First-principles data

Ba_K (site 1 of 2) in K2ScTlCl6 (space group R3, #146) (1 of 8 replaced) was studied in AM05 (remark: doubtful: it includes the strain energy of another functional's geometry), where its substitution energy E_sub equals -0.3 eV.
Within vdW-DF3-opt1, KCdBiCl6 (space group P312, #149) is found to have an average electron effective mass of 1.06 m₀.
The (100) surface of CoPt3Ni2 (space group C2/m) (12.9 Å film) was studied in EAM (force field), where its surface energy equals 2.4 J/m².
Ir_Hf in 1T-hafnium disulfide (1 of 9 replaced) was studied in PET-OMat-S (machine-learned potential) (remark: doubtful: it includes the strain energy of another functional's geometry), where its substitution energy E_sub equals 4.5 eV.
Vanadium on the Zr site in ZrNb3O6 (space group R-3, #148) (1 of 4 replaced) was studied in PBEsol, where its net magnetic moment of the simulation cell (spin only) equals 1 μ_B and its max. atomic spin moment ms equals 1.073 μ_B.
IrPt2Sn4 (10-11) (space group R-3m, #166) (10.9 Å thin film) was studied in PBEsol, where its calculated energy band gap equals 0.0 eV.
Within PET-OMat-S (machine-learned potential), Rb2MnI6 (space group Fm-3m, #225) is found to have a longitudinal sound velocity vl (polycrystalline) of 1.846 km s⁻¹, a speed of sound (shear waves, polycrystal) of 1.090 km s⁻¹ and a Debye temperature from elastic wave velocities of 103.3 K.
Within BEEF-vdW, MoMn2Ga (110) (space group Fm-3m, #225) (8.2 Å thin film) (remark: doubtful) is found to have a magnetic moment per atom of 1.3 μ_B/atom.
Ge_In in double perovskite Ba2InSbO6 (1 of 4 replaced) was studied in GAM (remark: doubtful: it includes the strain energy of another functional's geometry), where its substitution energy E_sub equals 1.2 eV.
P_i× in In2Al3P4Sb (space group Cm, #8) (30-site supercell, all Δμ = 0 relative to the elemental phases) was studied in PET-OMat-S (machine-learned potential), where its energy of formation equals 2.2 eV.
The (10-10) surface of Ti2Mn3Si (space group P63/mmc) (4.1 Å film) was studied in PBEsol, where its surface energy equals 3.0 J/m².
Within r2SCAN, a neutral Zr-on-Ca antisite in Ca6ZrSe8 (space group Fm-3m) (30-atom cell) (remark: doubtful: the moment doesn't fit the electron count, so bands are partly filled on this k-mesh) is found to have a net magnetic moment of the simulation cell (spin only) of 1.555 μ_B and a max. atomic spin moment ms of 0.730 μ_B.
Within r2SCAN, ScCo6Ge4Si2 (10-11) (space group P6/mmm, #191) (3.7 Å thin film) is found to have a surface energy of 1.7 J/m².
Ta3NbO10 (space group P1, #1) was studied in DD-RSH-CAM, where its calculated largest energy gap near the Fermi level equals 5.218 eV and its calculated HOMO-LUMO energy gap ΔEHL equals 5.218 eV.
RbCaSb (100) (space group P4/nmm, #129) (8.0 Å thin film) was studied in r2SCAN, where its ionisation energy equals 3.6 eV.
Within r2SCAN, K3AgH4 (space group Imm2, #44) is found to have an average electron effective mass of 0.70 m₀.